Formula  Symmetry  Case  Method  Work function [eV]
orthorhombic Ni5In(100) surface  Cmmm  film 5.5 angstroms in thickness  GGA-PBEsol  4.78